DFT results

4H-SiC (P63mc) at a substitutional Te doping level of 3.8×10²⁰/cm³ (0.781% of Si lattice sites), r2SCAN cell dimensions of the dopant-free crystal, periodic neutral dopants, h site 4-fold coordinated by C, local point group 3m, spin-orbit effects excluded by TASK on r2SCAN geometries (remark: not checked against measurements; another form is close in energy, and other methods may prefer it) -> calculated mean energy of the Te p level in the gap (above the valence band edge) 1.99 eV, calculated bottom of the Te p level in the gap (above the valence band edge) 1.74 eV, calculated top of the Te p level in the gap (above the valence band edge) 2.12 eV, occupation of the in-gap Te p state 100 %, share on Te of the Te p level in the gap 33 %
4H-SiC (P63mc) at a substitutional Te doping level of 7.6×10²⁰/cm³ (1.56% of Si lattice sites), r2SCAN cell dimensions of the dopant-free crystal, periodic neutral dopants, h site 4-fold coordinated by C, local point group 3m, spin-orbit effects excluded by TASK on r2SCAN geometries (remark: not checked against measurements; another form is close in energy, and other methods may prefer it) -> calculated mean energy of the Te p level in the gap (above the valence band edge) 2.00 eV, calculated bottom of the Te p level in the gap (above the valence band edge) 1.73 eV, calculated top of the Te p level in the gap (above the valence band edge) 2.09 eV, occupation of the in-gap Te p state 100 %, share on Te of the Te p level in the gap 33 %